Simulation summary

When non-polar orthorhombic Hf₀.₅Zr₀.₅O₂ (space group Pbcn) co-doped with 12.5 cat.% Lu and 12.5 cat.% Nb (stress-free, Hf₁₂Zr₁₂Lu₄Nb₄O₆₄ SQS supercell, one configuration) is calculated with GGA-PBEsol (remark: not checked against measurements), the total energy relative to the ferroelectric orthorhombic phase (Pca21) is 64.1 meV per formula unit.
When the Oᵢ-Oᵢ associate in monoclinic ZrO₂ (charge +1, spin 1/2, about C1 symmetry, nucleus: O with 3 Zr at 2.07 to 2.15 Å and 1 O at 2.24 Å, 2.24 Å from the atom with the most spin) is calculated with HSE, the PAW-sphere p spin population of the atom is 0.135 electrons.
We ran r²SCAN on O on N's site in a stack of monoclinic HfO₂(001) between TiN(111) electrodes (in the electrode, 3.5 Å from interface 1, coordinated by 6 Ti, 6.3×10¹³ cm⁻²) (remark: one site in one model; only its sign was checked against measurements) and found that its change in n-type Schottky barrier height, ΔSBH_n (positive with rising EWF) is -0.01 eV.
When SiH(GeH₃)F-H + OH⁻ (aqueous Si-H cleavage, SiGe cluster model) (explicit solvation by 3 further H2O, 1 mol dm⁻³ etchant, by an associative mechanism) is calculated with B3LYP-D4/C-PCM (remark: this method missed its lab check; rough, as its top isn't a saddle), the Gibbs free energy increase at 25 °C between the two points that define the ωB97M-V barrier is 56.4 kJ mol⁻¹.
We ran HSE06 on r2SCAN geometries on In on Si's site at the perfect 60° dislocation in Si (space group Fd-3m) (Burgers vector 1/2⟨110⟩, line along ⟨110⟩, glide plane (111), core structure: glide set, with a 5/7 ring and its core atoms paired along the line, one defect per 15.4 Å of line) (remark: the same calculation in r2SCAN missed its lab check) and found that its dislocation binding energy for a Fermi level 0.23 eV above the valence band maximum, positive if attractive is 1.24 eV and its dislocation binding energy for a Fermi level 0.73 eV above the valence band maximum, positive if attractive is 1.24 eV.
When Fe on Si's site in 3C-SiC (space group F-43m) (in its lowest form at each charge) is calculated with HSE (remark: not checked against measurements), the (0/-1) defect level above the top of the valence band is 0.99 eV, the pressure dependence of the (0/-1) level above E_V, d(E_T − E_V)/dP is 9 meV/GPa and the pressure derivative of the (0/-1) level depth below the conduction-band minimum is -11 meV/GPa.
When gaseous CrF5 (name: chromium pentafluoride) is calculated with ωB97X-D3(BJ), the ZPE is 0.344 eV, the harmonic frequency of the softest vibrational mode is 85 cm⁻¹ and the ω_max (harmonic) is 854 cm⁻¹.
When an intermediate of the gas-phase protolysis Pt(MeCp)(CH3)3 + HCOOH → Pt(HCOO)(MeCp)(CH3)2 + CH4 (singlet, whose only reacting bonds are the old Pt-C and the new H-C) is calculated with PW6B95-D3(BJ)//ωB97X-D3(BJ) (remark: not checked against measurements), the relative enthalpy at 298 K (vs. separated reactants) is 133.0 kJ mol⁻¹.
We ran transition-state theory on HSE06-D3(BJ)//r2SCAN+rVV10 on the reaction [C4H9S]* + Hf(NEtMe)4 → NEtMe* + [C4H9S]Hf(NEtMe)3 (Hf(NEtMe)4 = tetrakis(ethylmethylamido)hafnium) at a full inhibitor layer of butanethiol (bound by BuSH + OH* → C4H9S* + H2O; 3.3 per nm²), less one molecule per cell, on amorphous HfO₂ with 6.7 OH per 100 Å² of surface (cell footprint 1.19 nm², gas pressure set to 10 Pa) (remark: not checked against measurements; an unconfirmed saddle; one patch of a glass that a learned potential made; with estimated vibrations) and found that its base-10 logarithm of the unimolecular rate constant from the adsorbed state in s⁻¹ at 250 °C is -4.4.
When palladium-on-aluminum-site plus aluminum monovacancy pair in Pd₂Al₃ (space group P3̄m1, #164) is calculated with GGA-PBEsol (remark: the same calculation in r2SCAN missed its lab check on diffusion in compounds; its lowest form is 2 × Al vacancy plus Pd interstitial), the effective defect formation energy in the stoichiometric compound at 300 °C is 4.25 eV.
We ran PBEsol ΔSCF on r2SCAN+rVV10 geometries on an O atom (in AlCl3HHfO2; bonded to Al and Hf) of the adsorbed product of the step Al-O-H* + HfCl4 → Al-O-HfCl3* + HCl (earlier: AlMe3 monomer binds at O-H and loses Me as CH4, then H2O replaces the grafted group's Me with OH, releasing CH4 (twice)) on (101) surface of α-cristobalite SiO₂ with a single-silanol density of 4.9 nm⁻² (at a coverage of 0.61/nm²) (remark: not checked against measurements; the product may have lower forms) and found that its E_B(O 1s) − E_B(O 1s of O bonded to 2 H in gas-phase H₂O) is -3.26 eV.
When wurtzite ZnO with Li on 25% of the cation sites and B on 25% of the cation sites (stress-free, one quasi-random Zn24Li12B12O48 cell) is calculated with GGA-PBEsol (remark: not checked against measurements), the clamped static relative permittivity perpendicular to the c axis is 8.79 and the static relative permittivity ε_r along c at constant strain is 11.35.
When F_O in hexagonal La₂O₃ (q = +1, O site (6 × La, 2.73 Å)) is calculated with r²SCAN (remark: such values missed their lab check, which had only other elements), the La 3d ΔBE (initial state, defective minus perfect crystal, 6-atom average at 2.8 Å from the defect center) is 0.17 eV.
We ran r²SCAN on Re impurity at the bcc Mo Σ7 (321)[1̄11] symmetric tilt GB (solute swapped for a Mo atom 3.3 Å from the plane of the boundary, one per 0.93 nm² of boundary area) (remark: this method missed its lab check) and found that its dopant or impurity segregation energy, bulk Mo substitutional site as zero (negative if trapped) is -0.07 eV.
We ran PBEsol on HSE06 geometries on the Ti_Si-Hᵢ associate in β-Si₃N₄ (space group P6₃/m, #176) (charge 0, spin 1/2, about Cs symmetry, nucleus: Ti with 5 N at 1.91 to 2.54 Å and 1 H at 2.32 Å, part of the defect and with the most spin) and found that its Voronoi spin population of the atom is 0.780 electrons.
When the aqueous-phase reaction of HF with Si(OH)₃-SiH₃ (Si cluster model) that breaks the Si-Si bond (1 further explicit water, etchant at 1 mol/L, associative path) is calculated with LC-ωPBE-D3(BJ)/SMD//B3LYP-D4 (remark: this method missed its lab check), the Δ‡G at 25 °C (greatest increase from the reactants or any preceding local minimum) is 116.0 kJ mol⁻¹ and the log10 of the Eyring rate constant per bond (s⁻¹) at 25 °C and 1 M etchant is -7.5.
When the reaction Ti(N(CH3)2)3Cp(g) + 2 SiCl4(g) + 5 H2(g) → TiSi2(s) + 3 CH3NCH2(g) + 5/2 C2H4(g) + 8 HCl(g) is calculated with RPBE//rev-vdW-DF2 (remark: this method missed its lab check, putting depositions too far uphill), the ΔE_elec of reaction is 8.13 eV, the reaction Gibbs energy at 200 °C with all gaseous species at partial pressures of 1 bar is 3.43 eV, the reaction Gibbs energy at 300 °C with all gaseous species at partial pressures of 1 bar is 2.49 eV and the reaction Gibbs energy at 400 °C with all gaseous species at partial pressures of 1 bar is 1.56 eV.
When the bimolecular gas-phase insertion step SiH₂ + BBr₃ → BBr₂SiH₂Br is calculated with CCSD(T)//ωB97X-D3(BJ), the molar reaction enthalpy Δ_rH at T = 298 K is -236.0 kJ mol⁻¹.
When Y₃SnC (space group Pm3̄m, #221) (structure optimized with r2SCAN) is calculated with LAK, the mean Fermi velocity v_F is 4.55 ×10⁵ m/s.
We ran LAK on r2SCAN geometries on an O atom (bonded to 3 In and 1 Zn; 3.19 Å from the defect) at interstitial H (charge -1; as a hydroxyl; nearest metals Zn at 2.4 Å, In at 2.5 Å, In at 2.5 Å, In at 2.6 Å and Ga at 2.9 Å) in a-InGaZnO₄ at a low density of 5.53 g/cm³ (remark: such values missed their lab check; a learned potential made the glass; it may ionize in a larger cell; metals trap two of the electrons, and in HSE06 such forms are almost never as stable as charge +1) and found that its ¹⁷O quadrupolar coupling constant C_Q is -2.16 MHz.
When thermal ALD of PtSi on Si-terminated PtSi(011) (axes b < a < c) from Pt(MeCp)(CH3)3, then SiH2I2 (doses: 10 Pa for 2 s then 100 Pa for 10 s, with 5 s purges) is calculated with a mean-field microkinetic model on r2SCAN+rVV10//rev-vdW-DF2 (worse than guessing on published processes) (remark: this model missed its lab check; growth from the precursor alone may be false; the model has no sink for the precursor's carbon, so any that stays limits growth; saturation is unsure, as dense layers rebuild the surface; no growth of PtSi, with solid C favoured; that may be false, as this functional puts deposition too far uphill; not yet steady), the net growth per cycle (GPC) of Pt at 400 °C is 0.0056 atoms/nm² and the net growth per cycle (GPC) of Si at 400 °C is 0.0056 atoms/nm².
When the reaction [CH3O3S]* + MoCl5 → Cl* + [CH3O3S]MoCl4* at a full inhibitor layer of methanesulfonic acid (bound by MeSO3H → CH3SO3* + ½ H2; 6.1 per nm²) on clean (110) facet of W (slab cell with a surface area of 1.48 nm²) is calculated with optB88-vdW//r2SCAN+rVV10 (remark: not checked against measurements; from a constrained structure, not a true saddle), the transition-state energy relative to the separated reactants is 2.74 eV.
We ran ωB97M-V//ωB97X-D3(BJ) on the gas-phase dissociation SiFCl2I⁻ → SiFClI + Cl⁻ (remark: not checked against measurements) and found that its dissociation energy D_0 is 2.23 eV.
We ran r²SCAN on a Si_3≡C• defect near the interface of SiO₂ on the polar faces of 4H-SiC (0.8 Å into the 4H-SiC from interface 2, the C face, (000-1), of 4H-SiC against SiO2, total charge 0, reaction: C-H → bare C + H in a nearby bond) (remark: one path at one site in one model; only H's modes are counted; the same calculation in HSE06 missed its lab check) and found that its zero-point energy correction to the forward activation energy, with hydrogen is -0.139 eV, its ZPE correction to the forward barrier (D) is -0.098 eV, its zero-point energy correction to the reverse barrier for hydrogen is -0.121 eV, its ΔZPE of the reverse barrier with deuterium is -0.086 eV, its reaction ZPE change, products minus reactants, with ¹H is -0.017 eV and its ΔE_ZPE (reaction, D) is -0.012 eV.